DFT results

crystal & symmetry & theory & remark & result \\
\hline
Mn(SO2)2(AsF6)2 & Fdd2 & r2SCAN+U & - & modulus of the arsenic nuclear quadrupole coupling e²Qq/h 40.0 MHz; highest zero-field quadrupole resonance frequency of the As nuclei 20.6 MHz; electric field gradient V$_{zz}$ at S -17.5 ×10²¹ V/m²; η$_Q$(S) 0.54; modulus of the sulfur nuclear quadrupole coupling e²Qq/h 29.3 MHz; highest zero-field quadrupole resonance frequency of the S nuclei 15.4 MHz \\
SrCrNpO6 & P-31c & r²SCAN & - & local magnetic moment on Cr 1.57 μB; local magnetic moment on Np 1.09 μB; local magnetic moment on O -0.05 μB \\
Y2Ni3Ga & P63/mmc & r²SCAN & - & ΔH$_f$ -0.48 eV per atom \\
Na2Al2Se3 & C2/m & HSE & - & theoretical bandgap energy 2.61 eV \\
Sn$_3$CrBa$_4$O$_{12}$ & Im$\bar{3}$m, no. 229 & r2SCAN+U & - & theoretical density 7.02 g/cm^3 \\
PdNi$_3$TiZrHfAs$_4$ & Pm, no. 6 & r²SCAN & - & modulus of the zirconium nuclear quadrupole coupling e²Qq/h 14.5 MHz; highest zero-field quadrupole resonance frequency of the Zr nuclei 4.28 MHz; electric field gradient V$_{zz}$ at Ti -2.09 ×10²¹ V/m²; η$_Q$(Ti) 0.73; modulus of the titanium nuclear quadrupole coupling e²Qq/h 12.5 MHz; highest zero-field quadrupole resonance frequency of the Ti nuclei 2.52 MHz \\
β2-UNa$_2$F$_6$ & - & r2SCAN+U & - & magnetic moment per atom 0.00 μ_B/atom \\
Mn2Se3S & P-3m1 & r2SCAN+rVV10 & metallic, and in good metals electrons carry most of the heat & B/G 1.77; longitudinal sound velocity 3.50 km s⁻¹; shear wave velocity 1.99 km s⁻¹; average elastic wave velocity v$_m$ 2.21 km s⁻¹; T$_D$ 242 K; minimal lattice thermal conductivity (k$_{min}$) 0.56 W/m-K \\
(H3O)HSO4 & P21/c & r2SCAN+rVV10 shifted to the HSE06 gap & - & refractive index at 589 nm in a direction 23° from the a axis 1.50; refractive index n$_b$ at 589 nm 1.55; index of refraction at 589 nm for light polarized 39° from the c-axis 1.56 \\
SrTlPSe$_4$ & P2$_1$/m, no. 11 & r2SCAN+rVV10 & - & electric field gradient V$_{zz}$ at P 0.48 ×10²¹ V/m²; η$_Q$(P) 0.81 \\
scandium monocarbide & Pnma, no. 62 & r²SCAN & - & bulk elastic modulus 162 GPa \\
ZnPt$_3$Mg$_2$ & Cmmm, no. 65 & r²SCAN & - & number of electrons in occupied 5d states per Pt atom 9.4; band center ε_5d − E$_F$ of occupied Pt states -3.30 eV; number of electrons in occupied 3d states per Zn atom 10; band center ε_3d − E$_F$ of occupied Zn states -7.33 eV \\
nickel selenite & Pnma, no. 62 & r2SCAN+U & - & electron effective mass along b 3.2 m_0; m$_e$* along c 4.3 m_0; effective mass of electrons along the crystallographic a axis 4.7 m_0 \\
Ag$_2$Na$_3$HP$_4$O$_{14}$ & P$\bar{1}$, no. 2 & HSE & - & theoretical minimum direct band gap 2.42 eV \\
Ca3Au3Ga8 & C2/m & r²SCAN & - & hyperbolic bandwidth 0.00 eV; absorptive part ε$_2$ of the interband dielectric function averaged from 800 to 2500 nm 52 \\
beta-RbMnCl$_3$·2H$_2$O & - & r2SCAN+U & - & site-averaged Mn spin moment (incl. induced contributions) 5 μB \\